Computed values

Cl at the Σ11 (113)[1-10] symmetric tilt grain boundary of fcc Cu, best interstitial site found, one segregated atom per 0.85 nm² of boundary plane by DFT (r2SCAN) (remark: this method missed its lab check) => E_seg relative to a substitutional site in bulk Cu (negative if bound) 0.86 eV